Calculated properties

According to RPBE//rev-vdW-DF2, COOH coadsorbed with EtCp on Ru(0001) (EtCp preadsorbed at 1.3 nm⁻²) (1.59 nm² surface supercell) (remark: the same calculation in rev-vdW-DF2 missed its lab check on clean surfaces) has a formation energy w.r.t. H2O(g) + CH4(g) + H2(g) of 1.89 eV.

According to rev-vdW-DF2, Mo((CH3)3CN)(N(CH3)2) adsorbed on Mo(321) (remark: this method missed its lab check; a ligand is bound by another atom than usual) has a ΔE_form (ref. Mo(s), CH4(g), NH3(g), H2(g)) of 1.64 eV.